Within PBEsol, a C_N center (site 2 of 2) in ordered Ba0.5Ca0.5N2 (C2) (1 in 16) is found to have a density of states within about 0.4 eV of the Fermi energy of 0.434 states/eV per atom.